First-principles data

* Ba3AlN3 in P6_3/m, hexagonal, V_Al⁰, 42-atom supercell: MS0 calculated largest energy gap near the Fermi level 0.536 eV, calculated HOMO-LUMO gap 0.536 eV
* CoPt7 in Fm-3m, cubic: MEAM (force field) incompressibility 269 GPa
* Pt3TeS2Se3 in Cm, monoclinic: rVV10 mean density of states in a window of roughly ±0.2 eV centred on E_F 0.224 states/eV per atom
* Sr2Pt4Al3Si in C222, orthorhombic, Pb_Al (4-fold site), substitution level 1/9: PET-OMat-S (machine-learned potential) energy of substitution 1.72 eV
* GaTaO4(100) surface in C2/m, monoclinic, t_film = 6.0 Å: hybrid DFT (HSE06) surface energy γ 1.81 J m-2
* Sr2RhCoSi2 in P-4m2, tetragonal: DFT (PBEsol) single-crystal elastic constant C33 30.30 GPa, single-crystal elastic constant C44 22.82 GPa, Hill-averaged Poisson ratio 0.189
* Ti4MnRh3(110) surface in P4/mmm, tetragonal, t_film = 4.2 Å: r2SCAN+rVV10 surface energy γ 2.42 J m-2
* RuInO4 in P2/c, (010) surface, 11.4 Å film: MACE-MPA-0 (machine-learned potential) (remark: not the ground state) surface energy γ 0.66 J m-2
* PdCu3 in I4/mmm, tetragonal: HISS+SOC mean density of states in a window of roughly ±0.2 eV centred on E_F 0.207 states/eV per atom, ⟨v_F⟩ 12.28 10⁵ m/s
* SrHfO3 in Cmcm, Re substituting for Sr (8-fold site), 1 in 8: DFT (PBEsol) cell spin magnetic moment 3 μ_B, maximum spin magnetic moment on a single atom 1.552 μ_B
* MgZn2HgSe2Te2 in Pm: DFT (PBEsol) incompressibility 48 GPa
* Tl5BiTe4, slab cut parallel to the (110) plane, ca. 9 Å thick, in the ordered crystal's own setting, outermost Tl sites occupied by Rb: DFT (r2SCAN) E_vac − E_CBM 2.68 eV